First-principles data

GGA-PBEsol predicts that NaCu2LaSb2 (No. 164) has a density of states within about 0.2 eV of the Fermi level of 0.130 states/eV per atom.